GGA-PBEsol run on InRh₂Zn (No. 123), (110) in-plane biaxial strain of -1% finished: average DOS within approximately ±0.2 eV of the Fermi level = 0.318 states/eV per atom, mean magnitude of the group velocity on the Fermi surface = 6.138 10⁵ m/s, strain energy per atom = 3.259 meV/atom, mean in-plane stress (negative in compression) = -3.644 GPa
rVV10 run on PtNiTe4 (C2/m) finished: average DOS within approximately ±0.2 eV of the Fermi level = 0.528 states/eV per atom, Voigt–Reuss–Hill shear modulus = 25.95 GPa, E_VRH = 66.96 GPa, Hill-averaged Poisson ratio = 0.290